[r²SCAN] tetragonal MgPd₆Sn intermetallic in P4/mmm, #123: reflectance at 450 nm = 58 %, reflectance at 550 nm = 65 %, reflectance at 633 nm = 64 %, reflectance at 650 nm = 63 %
[r²SCAN] tetragonal HfPd₆Ga intermetallic in P4/mmm, #123: reflectance at 450 nm = 62 %, reflectance at 550 nm = 57 %, reflectance at 633 nm = 59 %, reflectance at 650 nm = 58 %
[r²SCAN] Sr2Mg2Zn in C2/c: reflectance at 450 nm = 63 %, reflectance at 550 nm = 68 %, reflectance at 633 nm = 68 %, reflectance at 650 nm = 68 %
[r²SCAN] monoclinic La₃Au₂Zn₄ intermetallic in C2/m, #12: reflectance at 450 nm = 52 %, reflectance at 550 nm = 64 %, reflectance at 633 nm = 67 %, reflectance at 650 nm = 68 %
[r²SCAN] monoclinic Ca₄PdAu intermetallic in C2/c, #15: reflectance at 450 nm = 56 %, reflectance at 550 nm = 69 %, reflectance at 633 nm = 70 %, reflectance at 650 nm = 71 %
[r²SCAN] Mo6Co7 in R-3m: reflectance at 450 nm = 58 %, reflectance at 550 nm = 59 %, reflectance at 633 nm = 64 %, reflectance at 650 nm = 65 %
[r²SCAN] tetragonal BaZn₆Al₂ intermetallic in P4/mmm, #123: reflectance at 450 nm = 73 %, reflectance at 550 nm = 66 %, reflectance at 633 nm = 65 %, reflectance at 650 nm = 66 %
[r²SCAN] tetragonal Nb₄NiSi (niobium nickel silicide) in I422, #97: reflectance at 450 nm = 53 %, reflectance at 550 nm = 56 %, reflectance at 633 nm = 52 %, reflectance at 650 nm = 53 %
[r2SCAN+rVV10] orthorhombic SrPdBi₃ intermetallic in Pmn2₁, #31: reflectance at 450 nm = 52 %, reflectance at 550 nm = 53 %, reflectance at 633 nm = 54 %, reflectance at 650 nm = 54 %
[r²SCAN] LaCoSn3 in I4mm: reflectance at 450 nm = 50 %, reflectance at 550 nm = 53 %, reflectance at 633 nm = 58 %, reflectance at 650 nm = 59 %
[r²SCAN] monoclinic Sr₂Pd₆AuSb (strontium palladium gold antimonide) in C2/m, #12: reflectance at 450 nm = 52 %, reflectance at 550 nm = 56 %, reflectance at 633 nm = 56 %, reflectance at 650 nm = 56 %
[r²SCAN] Nb4AuC3 in P63/mmc: reflectance at 450 nm = 53 %, reflectance at 550 nm = 57 %, reflectance at 633 nm = 61 %, reflectance at 650 nm = 62 %
[r²SCAN] Sr3Ni4Sb4 in I-43m: reflectance at 450 nm = 37 %, reflectance at 550 nm = 44 %, reflectance at 633 nm = 42 %, reflectance at 650 nm = 43 %
[r²SCAN] tetragonal Y₃CSb in P4/mbm, #127: reflectance at 450 nm = 31 %, reflectance at 550 nm = 33 %, reflectance at 633 nm = 38 %, reflectance at 650 nm = 40 %
[r²SCAN] monoclinic LaPtAu intermetallic in C2/m, #12: reflectance at 450 nm = 47 %, reflectance at 550 nm = 45 %, reflectance at 633 nm = 43 %, reflectance at 650 nm = 43 %
[r²SCAN] orthorhombic Ti₃Sn intermetallic in Pmmn, #59: reflectance at 450 nm = 50 %, reflectance at 550 nm = 51 %, reflectance at 633 nm = 53 %, reflectance at 650 nm = 54 %
[r²SCAN] tetragonal Th₅Ge₄As in I4/m, #87: reflectance at 450 nm = 42 %, reflectance at 550 nm = 41 %, reflectance at 633 nm = 40 %, reflectance at 650 nm = 40 %
[r²SCAN] Ba2RhZn3Sn4 in P-4m2: reflectance at 450 nm = 47 %, reflectance at 550 nm = 58 %, reflectance at 633 nm = 59 %, reflectance at 650 nm = 58 %
[r²SCAN] Y3Mg3PtGa2 in P-62m: reflectance at 450 nm = 53 %, reflectance at 550 nm = 61 %, reflectance at 633 nm = 58 %, reflectance at 650 nm = 57 %
[r²SCAN] orthorhombic Ag₅Au intermetallic in Amm2, #38: reflectance at 450 nm = 74 %, reflectance at 550 nm = 90 %, reflectance at 633 nm = 92 %, reflectance at 650 nm = 92 %
[r²SCAN] tetragonal SrIrPtGa₂ intermetallic in P4/nmm, #129: reflectance at 450 nm = 53 %, reflectance at 550 nm = 56 %, reflectance at 633 nm = 59 %, reflectance at 650 nm = 60 %
[r²SCAN] monoclinic La₄IrSn intermetallic in C2/c, #15: reflectance at 450 nm = 47 %, reflectance at 550 nm = 52 %, reflectance at 633 nm = 55 %, reflectance at 650 nm = 55 %
[r²SCAN] cubic Mn₃GeC in Pm3̄m, #221: reflectance at 450 nm = 48 %, reflectance at 550 nm = 52 %, reflectance at 633 nm = 50 %, reflectance at 650 nm = 49 %
[r²SCAN] orthorhombic Zr₃Rh₂Cu intermetallic in Cmmm, #65: reflectance at 450 nm = 33 %, reflectance at 550 nm = 49 %, reflectance at 633 nm = 63 %, reflectance at 650 nm = 65 %